* LuIn2Sn [#123]: DFT (r2SCAN) imaginary part of the interband dielectric function at 0.5 eV 97, imaginary part of the interband dielectric function at 0.75 eV 71, imaginary part of the interband dielectric function at 1 eV 40, imaginary part of the interband dielectric function at 1.25 eV 28, imaginary part of the interband dielectric function at 1.5 eV 25, imaginary part of the interband dielectric function at 2 eV 25